* α-cristobalite SiO2(101) surface with 4.9 single silanol groups/nm², reaction Si-O-H* + InMe3 → Si-O-InMe2* + CH4 (next cycle's ligand exchange; following O-H* + SiCl4 → O-SiCl3* + HCl and then O-SiCl3* + H2O → O-SiCl2(OH)* + HCl and then O-SiCl2(OH)* + H2O → O-SiCl(OH)2* + HCl and then O-SiCl(OH)2* + H2O → O-Si(OH)3* + HCl; the grafted Si is bonded to one O of the surface), periodic cell with a 1.63 nm² cross section: transition-state theory on rev-vdW-DF2//r2SCAN+rVV10 (remark: r2SCAN+rVV10 missed its lab check on barriers) log10 of the rate constant (s⁻¹) for reaction from the adsorbed state at 300 °C 8.4, log10 of the rate constant (s⁻¹) for reaction from the adsorbed state at 400 °C 9.1